Simulation summary

| Crystal | Space group | Theory | Transport spin polarization (negative if minority spins dominate) [%] | ħω_p (minimum over directions) [eV] | max. eigenvalue of the ωp tensor [eV] | Resistivity × mean free path (ρλ) [10⁻¹⁶ Ω m²] | ρ0λ along the optimal transport axis [10⁻¹⁶ Ω m²] | ρλ along the worst axis [10⁻¹⁶ Ω m²] |
|---|---|---|---|---|---|---|---|---|
| K3Sr | Pm-3m | DFT-r2SCAN | 0.00 | 4.06 | 4.06 | 21.3 | 21.3 | 21.3 |